Computed values

revTPSS run on NaAlSi (space group #67), neutral missing Na atom (VNa), under -1% of biaxial strain in the (110) plane, 24-atom cell, from the pure elements (remark: doubtful: it includes the strain energy of another functional's geometry) finished: formation energy = 1.1 eV
PBEsol run on Y2ScInN4(110) surface (space group #99), 7.1 Å film finished: electron affinity χ = 2.5 eV
SCAN run on ordered In0.75Ga0.25N(010) surface (space group #8), 3.4 Å film (remark: doubtful: it includes the strain energy of another functional's geometry) finished: E_surf = 1.3 J/m²
GFN1-xTB (tight binding) run on ordered Ge0.125Si0.875 (space group #25) finished: volume = 22 Å³ per atom
rSCAN run on Au (space group Im-3m), (111) surface, 9.4 Å film finished: DOS within ~0.2 eV of E_F = 0.311 states/eV per atom
r2SCAN run on RbPb2AsBr2 (space group P-6m2), (11-20) surface, 6.4 Å film finished: electron affinity χ = 3.8 eV
PBEsol run on elemental tin, film with its surfaces parallel to the (110) planes, about 10 Å thick (remark: doubtful) finished: DOS within ~0.2 eV of E_F = 0.619 states/eV per atom
revPBE run on Si2GeC (space group P-4m2) finished: DOS within ~0.4 eV of E_F = 0.185 states/eV per atom